Simulation summary

(101)-oriented alpha-cristobalite SiO₂ with 4.9 Q3 Si-OH surface sites per nm², band of the C-C stretch of CH2 bonded to two C (mixed with the bend of CH bonded to two C and Ru; one mode per cell) at the reacting site after the step Ru(chd)(CO)3 → Ru(chd)(CO)2* + CO (chd = 1,3-cyclohexadiene), lateral cell size 1.6 nm²; r2SCAN+rVV10 (remark: the product may have lower forms); mean length of the stretching bonds 1.527 Å; Cartesian force constant between the bond's two atoms (along the bond) 17.4 eV/Å²; share of the named motion in the band 47 %